Calculated properties

a free-standing (001) film of 2 cation layers cut from polar orthorhombic (Pca21) HfO2, polar axis c, bare, faces named by its polarization as cut by r2SCAN+rVV10 (remark: not checked against measurements; the film left that phase as it relaxed, and what it became depends on the search) → average bond length of 2-fold coordinated O at the positive polar surface 2.00 Å, mean net Bader charge of O coordinated to 2 metal atoms at the positive polar face -1.28 e, average bond length of 3-fold coordinated O at the positive polar surface 2.07 Å, mean net Bader charge of O coordinated to 3 metal atoms at the positive polar face -1.30 e
unsupported 6-cation-layer (001) slab cleaved from ferroelectric o-ZrO2 (Pca21), bulk P ∥ c, 1 × [substitutional N_O on the +P face, H⁺(ads) on the −P face] per 27 Å² cell by r2SCAN+rVV10 (remark: not checked against measurements) → avg. O bond length (O CN = 2, negative polar face) 2.01 Å, mean net atomic charge from Bader analysis for oxygen bonded to 2 cations on the face at the negative end of the polarisation -1.24 e, avg. O bond length (O CN = 3, negative polar face) 2.18 Å, mean net atomic charge from Bader analysis for oxygen bonded to 3 cations on the face at the negative end of the polarisation -1.35 e, mean distance from OH to its 2 neighboring cations at the surface with negative polarization charge 2.19 Å, average QTAIM charge of OH with 2 cation neighbors at the surface with negative polarization charge -0.68 e
unsupported 5-cation-layer (111) slab cleaved from ferroelectric o-Hf0.5Zr0.5O2 (Pca21), polarization along c, alternating Hf and Zr planes, 1 Cl⁻ adsorbed on the positive surface and as many H⁺ on the negative surface per 45 Å² cell by r2SCAN+rVV10 (remark: not checked against measurements) → avg. O bond length (O CN = 2, negative polar face) 2.00 Å, mean net atomic charge from Bader analysis for oxygen bonded to 2 cations on the face at the negative end of the polarisation -1.27 e, avg. O bond length (O CN = 3, negative polar face) 2.15 Å, mean net atomic charge from Bader analysis for oxygen bonded to 3 cations on the face at the negative end of the polarisation -1.34 e, avg. O bond length (O CN = 4, negative polar face) 2.18 Å, mean net atomic charge from Bader analysis for oxygen bonded to 4 cations on the face at the negative end of the polarisation -1.33 e